DFT results

## triclinic C₂₂H₁₀Cl₄N₂ (P1̄)
DD-RSH-CAM results
theoretical minimum direct band gap: 3.142 eV

## tetragonal Pb₄CdTe₅ (I4/mmm)
HSE06 hybrid DFT results
theoretical minimum direct band gap: 1.335 eV

## tetragonal GaAgLiBO₄ (I4̄)
HSE06 hybrid DFT results
theoretical minimum direct band gap: 4.125 eV

## monoclinic ordered Sc₀.₃₇₅Ga₀.₁₂₅Al₀.₅N (Cm), ε_biax = +1% in the (010) plane
MS-B86bl results
theoretical minimum direct band gap: 3.471 eV

## tetragonal ordered Al₂Sn₀.₅Si₀.₅Te (I4̄), constrained to the Al₄SnSiSe₂ lattice
r2SCAN meta-GGA results
theoretical minimum direct band gap: 1.092 eV

## NOF (P212121)
DSH results
theoretical minimum direct band gap: 7.451 eV

## orthorhombic CO₂ (Pbcn), external pressure of 6 GPa
r2SCAN0 results
theoretical minimum direct band gap: 9.796 eV

## beta-GaS (P6₃/mmc), external pressure of 2 GPa
rev-vdW-DF2 results
theoretical minimum direct band gap: 1.403 eV
observed: GaS (hexagonal, P63/mmc) at ambient pressure: smallest direct gap 3.05 eV